Within r²SCAN shifted to the HSE06 gap, K3Ir2O6 (R-3) is found to have a direct optical absorption coefficient α at λ = 589 nm of 31 per μm.